Ga2O3(010) (β phase) with a hydroxylated surface of 5.8 terminal and 5.8 bridging OH per square nanometre, etch step *Ga + *OH + HBr(g) → *Ga-Br + H2O(g) (HBr turning OH into H2O), 1.37 nm² cell / r2SCAN+rVV10 (remark: the saddle covers only a later part of the step; charges from the smooth valence density) / Bader effective charge of the reacting O atom at the reaction's saddle point -1.32 e / Bader effective charge of the reacting Br atom at the reaction's saddle point -0.73 e / Bader effective charge of the reacting H atom at the reaction's saddle point 0.69 e
α-cristobalite SiO2(101) terminated by 4.9 non-geminal single silanol groups per nm², reaction O-VO(OiPr)2* → O-VO(OH)(OiPr)* + MeCH=CH2 (alkene elimination; following O-H* + VO(OiPr)3 → O-VO(OiPr)2* + iPrOH; the grafted V is bonded to one O of the surface), 1.63 nm² cell / r2SCAN+rVV10 / Bader partial charge of the reacting oxygen atom at the transition state -0.94 e / Bader partial charge of the reacting hydrogen atom at the transition state 0.26 e